We ran r2SCAN meta-GGA on amorphous Ti₀.₈Sc₀.₂O₁.₉ on Si (remark: a learned potential made the glass; this method failed its lab check) and found that its dielectric layer mass density is 3.449 g/cm^3 and its electronic contribution to the insulator's dielectric constant is 4.668.
When amorphous Sc₀.₇Mg₀.₃O₀.₈₂N₀.₃₅ on 1L-WS₂ is calculated with r2SCAN meta-GGA (remark: a learned potential made the glass; this method failed its lab check), the dielectric layer mass density is 3.471 g/cm^3 and the electronic contribution to the insulator's dielectric constant is 4.699.
When amorphous Al₀.₈Si₀.₂O₀.₃₆N₀.₈₃ on 4H-SiC is calculated with r2SCAN meta-GGA (remark: a learned potential made the glass), the dielectric layer mass density is 3.029 g/cm^3 and the electronic contribution to the insulator's dielectric constant is 3.804.
We ran r2SCAN meta-GGA on amorphous Al0.7Be0.3O1.35 on 4H-SiC (remark: a learned potential made the glass) and found that its dielectric layer mass density is 2.728 g/cm^3 and its electronic contribution to the insulator's dielectric constant is 2.605.
When amorphous NbTaO₅ on GaN is calculated with r2SCAN meta-GGA (remark: a learned potential made the glass), the dielectric layer mass density is 5.191 g/cm^3 and the electronic contribution to the insulator's dielectric constant is 3.956.
When amorphous Ti₀.₈Ta₀.₂O₂.₁ on 4H-SiC is calculated with r2SCAN meta-GGA (remark: a learned potential made the glass), the dielectric layer mass density is 3.971 g/cm^3 and the electronic contribution to the insulator's dielectric constant is 4.258.
We ran r2SCAN meta-GGA on amorphous Sc₂O₃ on 1L-MoS₂ (remark: a learned potential made the glass; this method failed its lab check) and found that its dielectric layer mass density is 3.718 g/cm^3 and its electronic contribution to the insulator's dielectric constant is 4.258.
When amorphous Ti0.8Zn0.2O1.8 on monolayer WS2 is calculated with r2SCAN meta-GGA (remark: a learned potential made the glass; this method failed its lab check), the dielectric layer mass density is 3.686 g/cm^3 and the electronic contribution to the insulator's dielectric constant is 4.584.
When amorphous Sc0.8Ba0.2O1.4 on InSb is calculated with r2SCAN meta-GGA (remark: a learned potential made the glass; this method failed its lab check), the dielectric layer mass density is 3.950 g/cm^3 and the electronic contribution to the insulator's dielectric constant is 3.772.
We ran r2SCAN meta-GGA on amorphous Al0.8B0.2O1.5 on 4H-SiC (remark: a learned potential made the glass) and found that its dielectric layer mass density is 2.588 g/cm^3 and its electronic contribution to the insulator's dielectric constant is 2.469.
We ran r2SCAN meta-GGA on amorphous Sc₀.₇Si₀.₃O₁.₆₅ on 4H-SiC (remark: a learned potential made the glass) and found that its dielectric layer mass density is 3.206 g/cm^3 and its electronic contribution to the insulator's dielectric constant is 3.405.
When amorphous Ba0.8Nb0.2O1.3 on Si is calculated with r2SCAN meta-GGA (remark: a learned potential made the glass; this method failed its lab check), the dielectric layer mass density is 4.786 g/cm^3 and the electronic contribution to the insulator's dielectric constant is 3.315.